Calculated properties

formula	system	theory	remark	closest Ti-O separation at the solute atom [angstrom]	closest Ti-Ni separation at the solute atom [angstrom]	closest Ti-Al separation at the solute atom [angstrom]	Bader partial charge of the Ti impurity atom [e]	Hirshfeld magnetic moment of the Ti solute [μ_B]	titanium solute atomic volume from Voronoi analysis [Å³]
Ti_Ni at the NiAl(110)/α-quartz SiO2(0001) coincidence interface with O-terminated SiO2	most stable site, solute coverage 1 atom per 1.74 nm², 15:8 coincidence cell, 30° rotation, SiO2 strained 2.9% and 0.8%	r2SCAN meta-GGA	an idealized interface, with no sites tried inside the SiO2; the partner has distorted	2.01	2.30	2.71	1.36	0.33	13.2